First-principles data

| Formula | Space group | Method | Remark | ω_max(Γ) [1/cm] |
|---|---|---|---|---|
| Ba2SrSi6 | P-3m1 | PBEsol | without LO-TO splitting | 420 |
| Cd5S3Te2 | I-4m2 | PBE | without LO-TO splitting | 251 |